rev-vdW-DF2 gives RhCl(CO)2* + Zn* → Rh(CO)2* + ZnCl* on Rh(111) (remark: this method puts whole depositions too far uphill) a ΔE_rxn (species adsorbed separately) of 0.00 eV. rev-vdW-DF2 predicts that the reaction SiICH3* → SiCH3* + I* on Si-terminated NbSi2(10-12) (remark: not checked against measurements) has a ΔE_rxn (species adsorbed separately) of -0.98 eV.